DFT results

Calculations on SnGe₄STe₂Se₂ in Pm with PET-OMat-S (machine-learned potential) yield a compression modulus of 16 GPa. With r2SCAN meta-GGA, we obtain for a neutral Al vacancy (site 2 of 3) in Ti2CuAl3 in P3m1 (24-atom cell) a density of states within about 0.4 eV of the Fermi energy of 0.643 states/eV per atom. Calculations on the point defect Cd_Ga (site 2 of 4) in Ga₄Se₃S in P-6m2 (doped with 3.12% cadmium) with r²SCAN+D3(BJ) yield an a-axis lattice constant of 3.730 angstrom, a lattice parameter c of 31.50 angstrom, an average of the 4 shortest interatomic distances from the doping site of 2.514 angstrom and a volume change per atom of -0.137 %. Calculations on the point defect Ta_Fe in Fe₃Ge in Pm-3m (1 out of 24) with DFT (PBEsol) yield a density of states within about 0.4 eV of the Fermi energy of 0.976 states/eV per atom, a spin polarization ratio near the Fermi energy of -40.94 %, a net spin magnetisation per cell of 47.69 Bohr magnetons and a maximum spin magnetic moment on a single atom of 2.301 Bohr magnetons. With N12, we obtain for the point defect V_Ga⁰ in MgCo₆GaC₂ in Fm-3m (supercell size: 40 atoms) a density of states within about 0.4 eV of the Fermi energy of 0.917 states/eV per atom, a spin polarization ratio near the Fermi energy of -25.28 %, a net spin magnetisation per cell of 7.934 Bohr magnetons and a maximum spin magnetic moment on a single atom of 0.425 Bohr magnetons. Calculations on the point defect V_O⁰ in LiO (dilithium peroxide) in P4₂/mnm (supercell size: 32 atoms) with r2SCAN meta-GGA yield a max. displacement of host atoms of 0.731 angstrom. With DFT (PBEsol), we obtain for CrMoRu₆ in P-6m2 a density of states within about 0.4 eV of the Fermi energy of 1.024 states/eV per atom, a Voigt–Reuss–Hill shear modulus of 178.2 GPa, a Young's modulus E in the Hill approximation of 452.3 GPa, a highest phonon frequency at q = 0 for the cell used in the calculation of 246.7 cm⁻¹, an alloy formation enthalpy from the P63/mmc parent compounds CrRu₃ and MoRu₃ of 16.10 meV/atom and a Poisson's ratio (Voigt–Reuss–Hill average) of 0.269. Calculations on the point defect Ti_Pt in Pt₂Al₃ in P-3m1 (1 out of 18) with rev-vdW-DF2 yield a density of states within about 0.4 eV of the Fermi energy of 0.292 states/eV per atom. Calculations on Mn₃FeNi₂ in P4/mmm with DFT (PBEsol) yield a c13 of 153.6 GPa, a c33 of 226.1 GPa, a c44 of 131.6 GPa, a maximum spin magnetic moment on a single atom of 3.390 Bohr magnetons and a Poisson's ratio (Voigt–Reuss–Hill average) of 0.334. With PET-MAD-S 1.6 (machine-learned potential), we obtain for the point defect Mg_Nb⁰ in MgNbZn₂ in P4/mmm (pure-element reservoirs, 32-atom supercell) a ΔEf of 0.09 eV. Calculations on Ga₂SSeTe (010) in Cc (d_slab = 6.9 Å) with DFT-LDA yield an IP of 5.39 eV. With PBEsol+SOC, we obtain for the (110) surface of Fe4PdNi5 in Pmmm (4.1 Å film) a density of states within about 0.2 eV of the Fermi energy of 1.123 states/eV per atom, a maximum spin magnetic moment on a single atom of 2.919 Bohr magnetons and a maximum absolute m_orb over all atomic sites of 0.067 Bohr magnetons.